Computed values

Calculations on a substitutional molybdenum impurity at the silicon site in zinc-blende silicon carbide (3C polytype, charge +1, spin 1/2, about D2d symmetry, nucleus: Si with 4 C at 1.87 to 1.90 Å, 3.13 Å from the atom with the most spin, mean of 8 alike) with DD-PBE0 on HSE06 geometries yield a local spin population from Voronoi analysis of 0.015 electrons. Calculations on a defect pair of a substitutional niobium impurity at the zirconium site and a substitutional nitrogen impurity at the oxygen site in m-zirconium dioxide (charge +1, spin 1/2, on the O site with 3 Zr at a mean 2.09 Å, about C1 symmetry, nucleus: Zr with 6 O at 2.03 to 2.27 Å and 1 N at 2.25 Å, 2.25 Å from the atom with the most spin) with DD-PBE0 on HSE06 geometries (remark: this charge is never the stable one) yield a local spin population from Voronoi analysis of -0.007 electrons. With PBEsol on HSE06 geometries, we obtain for a defect pair of a substitutional sulfur impurity at the oxygen site and a substitutional calcium impurity at the hafnium site in monoclinic hafnia (P2$_{1}$/c) (charge -1, spin 1/2, on the O site with 3 Hf at a mean 2.08 Å, about C1 symmetry, nucleus: Hf with 6 O at 2.03 to 2.20 Å and 1 S at 2.47 Å, 2.47 Å from the atom with the most spin) (remark: this charge is never the stable one) a local spin population from Voronoi analysis of 0.003 electrons.